Calculated properties

γ-InSe (R3m) with P on 6.25% of the Se sites (1.1×10²¹ cm⁻³), bulk layered crystal, periodic array of neutral dopants, site beside 3 In (in its layer's lower half, along z), at the undoped r2SCAN+rVV10 lattice, site symmetry 3m, no spin-orbit coupling by LAK on r²SCAN+rVV10 geometries (remark: not checked against measurements; another form is close in energy, and other methods may prefer it) -> number of free holes per dopant 1
Be-doped AlP (F-43m, 7.6×10²⁰ cm⁻³, 3.12% of Al sites substituted), periodically repeated neutral dopants, lattice constants fixed at the undoped r2SCAN values, no SOC by HSE06 on r²SCAN geometries (remark: not checked against measurements) -> number of free holes per dopant 1, computed band gap of the undoped host 2.285 eV
As-doped CdTe (F-43m, 9.0×10²⁰ cm⁻³, 6.25% of Te sites substituted), periodic doping, neutral charge state, lattice vectors held at pristine r2SCAN+rVV10 values, SOC off by TASK on r²SCAN geometries (remark: not checked against measurements) -> number of free holes per dopant 1
Mg-doped InSb (F-43m, 2.3×10²⁰ cm⁻³, 1.56% of In sites substituted), periodic doping, neutral charge state, lattice vectors held at pristine r2SCAN+rVV10 values, SOC off by r2SCAN (remark: not checked against measurements) -> number of free holes per dopant 1
P-4m2 phase of InAlP2 in which magnesium substitutes for 12.5% of the indium atoms (1.4×10²¹ dopants per cm³), ordered alloy, periodic dopants in charge state q = 0, undoped lattice parameters from r2SCAN, w/o SOC by TASK on r²SCAN geometries (remark: not checked against measurements) -> number of free holes per dopant 1
GaP (F-43m) with C on 6.25% of the P sites (1.5×10²¹ cm⁻³), periodic array of neutral dopants, at the undoped r2SCAN lattice, no spin-orbit coupling by TASK on r²SCAN geometries (remark: not checked against measurements) -> number of free holes per dopant 1
Hg-doped InP (F-43m, 6.1×10²⁰ cm⁻³, 3.12% of In sites substituted), periodic doping, neutral charge state, lattice vectors held at pristine r2SCAN+rVV10 values, SOC off by LAK on r²SCAN geometries (remark: not checked against measurements) -> number of free holes per dopant 1
GaAlAs2 in the P-4m2 structure with 6.25% substitution of Al by Zn (6.8×10²⁰ cm⁻³), ordered alloy, periodic dopants in charge state q = 0, undoped lattice parameters from r2SCAN, w/o SOC by HSE06 on r²SCAN geometries (remark: not checked against measurements) -> number of free holes per dopant 1, computed band gap of the undoped host 1.825 eV
GaSb (F-43m) with C on 1.56% of the Sb sites (2.7×10²⁰ cm⁻³), periodic array of neutral dopants, at the undoped r2SCAN+rVV10 lattice, no spin-orbit coupling by TASK on r²SCAN geometries (remark: not checked against measurements) -> number of free holes per dopant 1
Si (Fd-3m) doped with 1.56 at.% substitutional Be (7.7×10²⁰ cm⁻³), periodically repeated neutral dopants, lattice constants fixed at the undoped r2SCAN values, no SOC by TASK on r²SCAN geometries (remark: not checked against measurements) -> number of free holes per dopant 2
ZnTe (F-43m) with Cu on 6.25% of the Zn sites (1.1×10²¹ cm⁻³), periodic array of neutral dopants, at the undoped r2SCAN+rVV10 lattice, no spin-orbit coupling by LAK on r²SCAN geometries (remark: not checked against measurements) -> number of free holes per dopant 1
2H-MoTe2 (P63/mmc) with As on 1% of the Te sites (2.6×10²⁰ cm⁻³), bulk layered crystal, periodic array of neutral dopants, at the undoped r2SCAN+rVV10 lattice, no spin-orbit coupling by LAK on r²SCAN+rVV10 geometries (remark: not checked against measurements) -> number of free holes per dopant 1
AlAs (F-43m) with Be on 6.25% of the Al sites (1.4×10²¹ cm⁻³), periodic array of neutral dopants, at the undoped r2SCAN lattice, no spin-orbit coupling by r2SCAN (remark: not checked against measurements) -> number of free holes per dopant 1
N-doped ZnSe (F-43m, 3.4×10²⁰ cm⁻³, 1.56% of Se sites substituted), periodically repeated neutral dopants, lattice constants fixed at the undoped r2SCAN values, no SOC by r2SCAN (remark: not checked against measurements) -> number of free holes per dopant 1
SiGe (F-43m) with Zn on 6.25% of the Ge sites (1.5×10²¹ cm⁻³), ordered alloy, periodic array of neutral dopants, at the undoped r2SCAN lattice, no spin-orbit coupling by HSE06 on r²SCAN geometries (remark: not checked against measurements) -> number of free holes per dopant 2, computed band gap of the undoped host 1.091 eV
Sb-doped 2H-MoS2 (P63/mmc) with 2.08% of S sites substituted (7.7×10²⁰ cm⁻³), neutral dopants periodically arranged in the layered bulk, cell fixed to the undoped r2SCAN+rVV10 one, spin-orbit interaction omitted by TASK on r²SCAN+rVV10 geometries (remark: not checked against measurements; one dopant per cell can't show mixed charge states) -> number of free holes per dopant 1
Sn-doped GaAs (F-43m, 6.25% of As sites substituted, 1.4×10²¹ cm⁻³), periodically repeated neutral dopants, lattice constants fixed at the undoped r2SCAN values, no SOC by r2SCAN (remark: not checked against measurements) -> number of free holes per dopant 1